PBEsol ΔSCF on r2SCAN+rVV10 geometries gives a surface W atom (bonded to H and 10 W, and to C and Ga of the adsorbate; 0.1 Å above the adsorbate-free surface's top heavy atom; one of 2 alike) beside intact adsorbed GaMe3 on clean W(110) surface (at a coverage of 0.88/nm²) (remark: its lab check passed, but had no case like this; at best metastable, as a reacted form is lower) a W 4f7/2 core-level binding energy relative to E_F (calibrated against one experimental peak) of 31.33 eV and a W 4f7/2 BE shift from the substrate signal of -0.06 eV.